| Crystal | Space group | System | Method | Isomer shift against CaSnO3 or SnO2 (Sn) [mm/s] | Quadrupole splitting (Sn) [mm/s] | Field gradient Vzz (Sn) [×10²¹ V/m²] | Field gradient's asymmetry (Sn) |
|---|---|---|---|---|---|---|---|
| Nb4SnB3 | P63/mmc, #194 | 119Sn Mössbauer spectrum | r2SCAN | 1.92 | 2.18 | -26.3 | 0.00 |
| Au2PdSn | I-4m2, #119 | 119Sn Mössbauer spectrum | r2SCAN | 1.91 | 0.11 | -1.32 | 0.00 |